Simulation summary

| crystal | symmetry | method | result |
|---|---|---|---|
| Ca3Ga3Si2 | Cmcm | DFT-r2SCAN | elastic constant (C11) 132 GPa; elastic constant (C12) 29.3 GPa; elastic constant (C13) 33.7 GPa; elastic constant (C22) 92.8 GPa; elastic constant (C23) 28.5 GPa; elastic constant (C33) 86.0 GPa |
| C35H38O5 | P1 | r2SCAN+rVV10 | electrons per atom (filled shells, C 2p) 2.9; band centre from the valence band top (filled shells, C 2p) -4.16 eV; electrons per atom (filled shells, H 1s) 0.7; band centre from the valence band top (filled shells, H 1s) -5.07 eV; electrons per atom (filled shells, O 2p) 4.7; band centre from the valence band top (filled shells, O 2p) -3.62 eV |
| C7H5BrN2 | P2_1/c | r2SCAN+rVV10 | bulk modulus 11 GPa |
| C15b ZrCu5 | - | DFT-r2SCAN | unscreened plasma energy of free electrons 4.07 eV; lowest plasmon 9.99 eV; plasmonic quality −ε1/ε2 at 633 nm 0.16; sunlight absorbed by an opaque piece 38 %; daylight through a 10 nm film 22 %; mean interband ε2 from 800 to 2500 nm 47 |
| C1 Hf4 S5 | C2/m | DFT-r2SCAN | unscreened plasma energy of free electrons 3.31 eV; least unscreened plasma energy over polarisations 2.13 eV; lowest plasmon 1.33 eV; width of clear window above plasmon 0.41 eV; sunlight absorbed by an opaque piece 62 %; daylight through a 10 nm film 34 % |
| Sr3Cu2RhO9 | P-3m1 | DFT-r2SCAN | bulk modulus 152 GPa |
| As2 Au2 Ba1 | P2_1/m | DFT-r2SCAN | reflectance (450 nm) 41 %; reflectance (550 nm) 42 %; reflectance (633 nm) 45 %; reflectance (650 nm) 45 % |
| Fe4 Ir1 W1 | F-43m | DFT-r2SCAN | reflectance (450 nm) 58 %; reflectance (550 nm) 65 %; reflectance (633 nm) 63 %; reflectance (650 nm) 63 % |